Simulation summary

r²SCAN+D4 gives SbAsO$_{4}$ (space group No. 15) a ρ$_{calc}$ of 5.84 g/cm³.